DFT results

r2SCAN-D4//ωB97X-D3(BJ) run on gas-phase EI fragmentation pathway In(SH)2 + e⁻ → [In(SH)]⁺ + SH + 2e⁻ (remark: not checked against measurements) finished: thermochemical threshold energy at 0 K = 10.00 eV